crystal & space group & system & method & remark & result \\
\hline
α-aluminum oxide & R$\bar{3}$c, #167 & defect pair of N at the O position and interstitial Cu, charge +1, spin 1/2, about C1 symmetry, nucleus: O with 4 Al at 1.92 to 2.09 Å and 1 Cu at 2.04 Å, 2.04 Å from the atom with the most spin, mean of 2 alike & DD-PBE0 on HSE06 geometries & - & isotropic hyperfine interaction with the oxygen-17 nucleus -15.7 MHz; anisotropic ¹⁷O hyperfine coupling constant b (A∥ = a + 2b) -5.82 MHz; quadrupolar coupling constant χ of oxygen-17 1.81 MHz; net spin within the atom's Voronoi cell 0.025 electrons \\
hafnon (hafnium orthosilicate) & - & defect pair of N at the O position and N at the O position, energetically preferred configuration in each charge state & HSE06 hybrid DFT & the pair may not be bound; not checked against measurements & ΔE$_{f}$ (q = -2, E$_{F}$ = E$_{VBM}$) at a hydrostatic volume change ΔV/V$_{0}$ = -1.5% 154 meV; ΔE$_{f}$ (q = -2, E$_{F}$ = E$_{VBM}$) at a hydrostatic volume change ΔV/V$_{0}$ = +1.5% -160 meV; change in defect formation energy at -2% biaxial strain in the (001) plane for charge state -2, with the Fermi level at the VBM 196 meV; change in defect formation energy at +2% biaxial strain in the (001) plane for charge state -2, with the Fermi level at the VBM -222 meV; ΔE$_{form}$ (-1% strain, uniaxial stress ∥ [100], q = -2, E$_{F}$ at VBM, most stable orientation) 45 meV; ΔE$_{form}$ (+1% strain, uniaxial stress ∥ [100], q = -2, E$_{F}$ at VBM, most stable orientation) -52 meV \\
Cd-substituted γ-InSe (R3m, 3.12% Cd on the In site, 5.3×10²⁰ cm⁻³) & - & bulk layered crystal, periodic neutral dopants, site beside 3 Se and 1 In (lower half of its layer, along z), undoped r2SCAN+rVV10 lattice, site symmetry 3m, no SOC & r²SCAN on r²SCAN+rVV10 geometries & the same calculation in HSE06 missed its lab check; another form is close in energy, and other methods may prefer it & hole optical effective mass along c from the rigid bands of the pristine host at equal carrier density 0.249 m_e; optical (conductivity) effective mass of holes normal to the c axis (undoped host, RBA, same carrier density) 1.37 m_e \\
CH$_{2}$ on PF$_{3}$-precovered Rh(111) (3.0 PF$_{3}$/nm²) & - & slab area 1.01 × 10⁻¹⁴ cm² per cell & rev-vdW-DF2 & this method missed its lab check on clean surfaces & formation energy referenced to gas-phase CH$_{4}$ and H$_{2}$ 0.68 eV; ΔE$_{ads}$ relative to the clean surface (positive = weaker adsorption) 0.01 eV \\
gaseous Mo(EtCp)(NO) & - & name: (ethylcyclopentadienyl)(nitrosyl)molybdenum & G0W0@ωB97X-D3(BJ)//ωB97X-D3(BJ) & not checked against measurements; a ground state's spin is unsure & ionization energy of occupied level 13, counted from the highest, degenerate levels grouped 13.8 eV; ionization energy of occupied level 14, counted from the highest, degenerate levels grouped 14.1 eV; ionization energy of occupied level 15, counted from the highest, degenerate levels grouped 14.2 eV; ionization energy of occupied level 16, counted from the highest, degenerate levels grouped 14.3 eV; ionization energy of occupied level 17, counted from the highest, degenerate levels grouped 14.4 eV; ionization energy of occupied level 18, counted from the highest, degenerate levels grouped 14.5 eV \\
scandium trialuminide & Pm$\bar{3}$m, #221 & defect pair of interstitial N and a missing Al atom & RPBE & not checked against measurements & formation energy relative to the most stable N site in the extreme Al-rich limit, where a native defect has zero formation energy 0.99 eV; formation energy relative to the most stable N site in the extreme Sc-rich limit, where a native defect has zero formation energy 0.05 eV; formation energy relative to the most stable N site, at the midpoint of the chemical potential range 0.43 eV \\
non-crystalline Ga-Zn oxide of metal composition Ga:Zn = 1:1 & - & O atom (bonded to 3 Ga; 3.90 Å from the defect) at interstitial H (charge +1; as a hydroxyl; nearest metals Ga at 2.4 Å, Zn at 2.4 Å, Ga at 2.7 Å, Ga at 2.7 Å and Zn at 2.9 Å) & HSE06 on r²SCAN geometries & such values missed their lab check; a learned potential made the glass; includes a lasting rearrangement of the glass & C_Q (e²qQ/h) of ¹⁷O 5.73 MHz \\
bare rutile TiO2(110) & - & Mo atom (in F4Mo; bonded to 4 F, and to 2 O of the surface) of reacted MoF6 (split into F4MoO (with O from the slab, on O and Ti) and 2 × F (on Ti)), coverage 0.87 per nm² & HSE06 ΔSCF on r²SCAN+rVV10 geometries & its lab check passed, but had no case like this; its calibration, in a metal, may not carry over; other products may be lower; less sure, as electrons probably drifted into a level that the hole pulls down; functionals disagree widely; less sure for a transition metal in a compound & BE(Mo 3d5/2) relative to E$_{vac}$ of the surface prior to adsorption (single-line experimental calibration) 239.96 eV \\
cuprite copper(I) oxide & - & N at the O position, total spin moment of 1 μB in the 0 charge state and 0 μB in the -1 charge state & HSE06 hybrid DFT & such energies were too low in their lab check & vertical PL energy, conduction band electron captured by the defect at q = 0 1.30 eV; vertical optical ionization energy, electron to the conduction band, initial charge state -1 1.46 eV; vertical luminescence energy for valence-band hole capture, initial defect charge -1 0.58 eV; E$_{abs}$ for hole photoemission to the valence band from q = 0 (vertical) 0.73 eV \\
BP & F-43m & in shear on (111) along [-1-12], other stresses relaxed & r2SCAN meta-GGA & - & lowest vibrational frequency of a small supercell strained 24.5% in shear (rigid translations removed, imaginary shown as negative) 6.36 THz \\
non-crystalline In-Zn oxide of metal composition In:Zn = 5:1 & - & O atom (bonded to 2 In and 2 Zn; 2.60 Å from the defect) at interstitial H (charge -1; as H on metal; nearest metals Zn at 1.7 Å, In at 2.0 Å, Zn at 2.5 Å, Zn at 3.2 Å and In at 3.3 Å) & r2SCAN meta-GGA & not checked against measurements; a learned potential made the glass; usually not the lowest form at this charge; without the cell's charged background, about 0.2 eV higher per unit of positive charge; with the core hole its sign may differ & O 1s BE shift (initial state only) vs. mean O BE of the defect-free film 0.05 eV; O 1s binding energy shift in the initial-state approximation, relative to the same atom without the defect -0.03 eV \\
a rearranged form of fluorinated monoclinic HfO2(-111), with F, after adsorbing 0.8 HF per nm² & - & 1.31 nm² cell & r²SCAN+rVV10 & a rebuilt layer, which a real surface needn't reach & mean Bader charge per added fluorine atom bonded to 2 Hf -0.76 e; mean F-Hf bond length for added F bonded to 2 Hf 2.186 Å \\
Ru2Al3 & I4/mmm & free-standing 0.22 nm thick (110) film, 1 atomic layer, 300 K, current along [1-1-1] & RPBE on rescaled r²SCAN geometries & not checked against measurements & ballistic conductance per unit width at E − E$_{F}$ = -0.2 eV 2.63 G₀/nm; ballistic conductance per unit width at E − E$_{F}$ = -0.1 eV 2.55 G₀/nm; ballistic conductance per unit width at E − E$_{F}$ = +0.1 eV 2.24 G₀/nm; ballistic conductance per unit width at E − E$_{F}$ = +0.2 eV 2.09 G₀/nm \\
non-crystalline In-Zn oxide of metal composition In:Zn = 2:1 & - & O atom (bonded to 3 In and 2 Zn; 3.07 Å from the defect) at an O vacancy (charge +2; the missing O was bonded to 4 In and 1 Zn; nearest metals In at 2.3 Å, In at 2.3 Å, Zn at 2.4 Å, In at 2.4 Å and In at 2.5 Å) & r2SCAN meta-GGA & not checked against measurements; a learned potential made the glass; without the cell's charged background, about 0.2 eV higher per unit of positive charge; with the core hole its sign may differ & O 1s BE shift (initial state only) vs. mean O BE of the defect-free film 0.77 eV; O 1s binding energy shift in the initial-state approximation, relative to the same atom without the defect 0.55 eV \\
I atom transfer from adsorbed AlH$_{2}$I to the Al-terminated Ni$_{2}$Al$_{3}$(10$\bar{1}$1) surface, leaving AlH$_{2}$* & - & - & harmonic transition-state theory on RPBE//rev-vdW-DF2 & - & base-10 logarithm of the forward reaction rate constant in s⁻¹ at 200 °C 10.1; base-10 logarithm of the forward reaction rate constant in s⁻¹ at 300 °C 10.5; base-10 logarithm of the forward reaction rate constant in s⁻¹ at 400 °C 10.9; log10 of the backward rate constant in site⁻¹ s⁻¹ at 300 °C and unit coverages 9.1; log10 of the reactive sticking coefficient at 300 °C 0.0 \\
the reaction Mo(C6H6)2(g) + 2 SiCl4(g) + 4 H2(g) → MoSi2(s) + 2 C6H6(g) + 8 HCl(g) & - & - & rev-vdW-DF2 & this method missed its lab check, putting depositions too far uphill & reaction free energy at 300 °C with each gas at 1 bar 0.24 eV; reaction free energy at 400 °C with each gas at 1 bar -0.24 eV \\
V_O filled by one H in amorphous In-W-O, In:W = 5:1 & - & net charge -1, H bridging three In atoms at 1.80, 2.15 and 2.41 Å, minimum H–O separation 2.56 Å & r2SCAN meta-GGA & a learned potential made the glass; this method's wavenumbers just missed their lab check & ω$_{max}$ of H (harmonic) 1538 1/cm; Bader charge on H -0.47 e \\
substitutional As on the Ga site near the interface of HfO$_{2}$ on GaAs(110) & - & 1.1 Å deep in GaAs, measured from interface 2 (lower (110) face of GaAs against HfO$_{2}$), 3 As + 1 O neighbours & HSE06 hybrid DFT & one site in one model & net spin polarization N↑ − N↓ in charge state +1 1 μ_B; shortest bond distance from the As atom, to a neighboring As, charge state +1 2.428 Å; IAO partial charge on As (charge state +1) 0.34 e; Hirshfeld spin population of the most spin-polarized atom, As, charge state +1 0.38 μ_B \\
titanium monocarbide & Fm$\bar{3}$m, #225 & helium trapped by the carbon vacancy & PBEsol on rescaled r²SCAN geometries & not checked against measurements & base-10 logarithm of the number of vacancies per host atom needed to bind half of the helium atoms at 100 °C -35.0; base-10 logarithm of the number of vacancies per host atom needed to bind half of the helium atoms at 400 °C -19.1; base-10 logarithm of the number of vacancies per host atom needed to bind half of the helium atoms at 800 °C -11.7 \\
Si2N2O & Cmc21 & N on O's site next to N on O's site, charge -1, spin 1/2, about Cs symmetry, nucleus: Si with 4 N at 1.70 to 1.73 Å, 1.7 Å from the atom with the most spin, mean of 2 alike & r²SCAN on HSE06 geometries & this charge is never the stable one & net spin within the atom's Voronoi cell -0.002 electrons \\
bare Ru(10-10) & - & recoil ejection of Ru from the surface, kick 25° from the outward normal at a random open azimuth to the Ru atom, which has 8 Ru-Ru bonds to the surface and is outermost, 0.92 nm² cell at 0 K, one trajectory after a recoil of 11.24 eV & r²SCAN molecular dynamics & - & maximum restoring force on the Ru atom 3.18 eV/Å; upward displacement of the Ru atom at maximum force 1.41 Å; angle between the flight direction and the surface normal as the Ru comes clear 64 degrees; surface-parallel component of the Ru kinetic energy at escape 2.61 eV; instantaneous kinetic energy of the substrate atoms as the Ru breaks clear 0.34 eV; maximum substrate atom displacement at the moment of Ru escape 0.16 Å \\
4H-silicon carbide & - & defect pair of S at the C position and Ti at the Si position, 4H polytype, charge +1, Cs but nearly C3v symmetry, atom: the defect's S, with 3 Si and 1 Ti as neighbours & r2SCAN meta-GGA & - & Einstein frequency along the stiffest axis (all other atoms fixed) 407 1/cm; Einstein wavenumber along the intermediate principal axis (all other atoms fixed) 400 1/cm; Einstein wavenumber along the softest principal axis (all other atoms fixed) 386 1/cm \\
wurtzite zinc(II) oxide & P6$_{3}$mc, #186 & O vacancy, charge-neutral & HSE06 (partly with r²SCAN force constants) + T-matrix & not checked against measurements; a lower structure may have been missed; this charge state may not be the stable one & lowest resonance frequency of phonon scattering from scattering phase shifts, sharp and broad resonances alike 2.6 THz \\
the gas-phase dissociative ionization e⁻ + Mg(NHMe)(NEtMe) → Mg(NEtMe)⁺ (rearranged) + NHMe + 2 e⁻ & - & - & r²SCAN-D4//ωB97X-D3(BJ) & not checked against measurements & thermochemical threshold at 0 K 9.57 eV \\
β-PbF2(111) & - & reaction PbCl* + F* → Pb vacancy + PbFCl(g) at a top Pb atom (originally bonded to 7 F), 1.35 nm² cell & r²SCAN+rVV10 & not checked against measurements; may include a rearrangement of the surface; the vacancy's form may be peculiar to r2SCAN+rVV10 & desorption energy (E$_{des}$) of the etch product 2.90 eV \\
non-crystalline In-Zn oxide of metal composition In:Zn = 1:2 & - & Zn atom (bonded to 5 O; 2.48 Å from the defect) at two interstitial H from a split H2 (charge 0; as one H on metal and a hydroxyl; the metals nearest to either H are Zn at 1.6 Å, Zn at 2.4 Å, Zn at 2.4 Å, Zn at 2.5 Å and In at 2.6 Å) & HSE06 on r²SCAN geometries & such values missed their lab check; a learned potential made the glass & ⁶⁷Zn quadrupole coupling C_Q (eQV_zz/h) 22.2 MHz \\
non-crystalline In-Zn oxide of metal composition In:Zn = 1:5 & - & O atom (bonded to 1 In and 3 Zn; 3.13 Å from the defect) at an O vacancy (charge 0; the missing O was bonded to 2 In and 2 Zn; nearest metals In at 1.7 Å, Zn at 1.9 Å, Zn at 2.1 Å, In at 2.9 Å and Zn at 3.2 Å) & r2SCAN meta-GGA & such values missed their lab check; a learned potential made the glass; it may ionize in a larger cell & C_Q (e²qQ/h) of ¹⁷O 1.91 MHz; η$_{Q}$ 0.35 \\
bare GaAs(110) & - & Ta atom (bonded to 5 Cl, and to As of the surface) of intact adsorbed TaCl5, coverage 0.74 per nm² & r²SCAN+rVV10 & - & shortest Ta–Cl bond length 2.29 Å; maximum Ta–Cl bond length 2.42 Å; distance from adsorbate Ta to the bonded surface As atom 2.79 Å; vertical position with respect to the top non-H surface atom prior to adsorption 2.3 Å \\
β-Si$_{3}$N$_{4}$(0001) with a mixed termination of 6.0 NH$_{2}$ nm⁻² and 6.0 NH nm⁻² & - & etch step (*N)2(*NH)SiCl + HF(g) → (*N)2(*NH)SiF + HCl(g) (HF replacing Cl), simulation box with 1.50 nm² in-plane area & rev-vdW-DF2//r²SCAN+rVV10 & r2SCAN+rVV10 missed its lab check on barriers & energy barrier from the adsorbed reactants to the transition state 1.63 eV \\
fluorine segregated at the Ir(111)∥N-terminated wz-AlN(000$\bar{1}$) coincidence interface & - & 1 solute per 0.77 nm², 4:3 surface unit cell match, twist angle 30°, AlN strain 1% and 1% & RPBE & not checked against measurements; an idealized interface, with no sites tried inside the AlN & E$_{seg}$ at the most favorable segregation site, relative to a substitutional site in bulk Ir (negative if bound) -3.06 eV \\
reaction Ti(N(CH3)2)3(Cp)* → Ti(cyclo[CCHCHCHCH])(N(CH3)2)3* + H* on Si-terminated C54-TiSi2(111) precovered with 13.2 H per nm² & - & slab area 1.82 × 10⁻¹⁴ cm² per cell & rev-vdW-DF2 & the layer has a lower arrangement that the search missed; the surface itself rearranges; counts from the reactant's rearranged layer; the top may be too high, as its layer is in a higher form than the reactant's; the search may have missed a lower arrangement of the layer; may include a further rebuilding of the surface & C–H distance in the transition state, breaking bond 1.53 Å; TS imaginary mode frequency with a frozen slab (absolute value) 993 1/cm; Bader charge on the adsorbate in the transition state (net) -1.62 e; zero-point energy contribution to the forward activation barrier -0.11 eV \\
non-crystalline Ga-Zn oxide of metal composition Ga:Zn = 2:1 & - & O atom (bonded to 2 Ga and 1 Zn; 3.26 Å from the defect) at an O vacancy with one H 3.4 Å away (charge +1; as H on metal; the missing O was bonded to 2 Ga and 1 Zn; the metals nearest to the vacant site are Ga at 1.7 Å, Ga at 2.0 Å, Zn at 2.1 Å, Ga at 3.3 Å and Zn at 3.4 Å) & r2SCAN meta-GGA & not checked against measurements; a learned potential made the glass; without the cell's charged background, about 0.2 eV higher per unit of positive charge; with the core hole its sign may differ & O 1s BE shift (initial state only) vs. mean O BE of the defect-free film 0.09 eV; O 1s binding energy shift in the initial-state approximation, relative to the same atom without the defect -0.01 eV \\